Simulation summary

* Zr2HfPbSi2O12 (space group C2): SevenNet-0 (machine-learned potential) (remark: doubtful: the cell and its end members may not have kept one structure) ΔH_mix relative to ZrHfSiO6 (P2) and ZrPbSiO6 (P2) -0.679 meV/atom